Computed values

ThCu2P2 (No. 164); r2SCAN+SOC; valence spin splitting 0.00 meV; valence spin splitting coefficient α 0.00 eV Å; conduction spin splitting 0.00 meV; conduction spin splitting coefficient α 0.00 eV Å
indium telluride chloride (No. 14); r2SCAN+SOC; valence spin splitting 0.00 meV; valence spin splitting coefficient α 0.00 eV Å; conduction spin splitting 0.00 meV; conduction spin splitting coefficient α 0.00 eV Å
RbTl4Br2Cl3 (No. 71); r2SCAN+SOC; valence spin splitting 0.00 meV; valence spin splitting coefficient α 0.00 eV Å; conduction spin splitting 0.00 meV; conduction spin splitting coefficient α 0.00 eV Å
K3Sc3ZrS8 (No. 166); r2SCAN+SOC; valence spin splitting 0.00 meV; valence spin splitting coefficient α 0.00 eV Å; conduction spin splitting 0.00 meV; conduction spin splitting coefficient α 0.00 eV Å
TlCaBiCl6 (No. 163); r2SCAN+SOC; valence spin splitting 0.00 meV; valence spin splitting coefficient α 0.00 eV Å; conduction spin splitting 0.00 meV; conduction spin splitting coefficient α 0.00 eV Å
TiAuAl (F-43m); r2SCAN+SOC; valence spin splitting 9 meV; conduction spin splitting 9 meV; conduction spin splitting coefficient α 0.22 eV Å
cadmium oxide (No. 194); r2SCAN+SOC; valence spin splitting 0.00 meV; valence spin splitting coefficient α 0.00 eV Å; conduction spin splitting 0.00 meV; conduction spin splitting coefficient α 0.00 eV Å
W3MoTe2Se6 (No. 187); r2SCAN+SOC; valence spin splitting 390 meV; conduction spin splitting 20 meV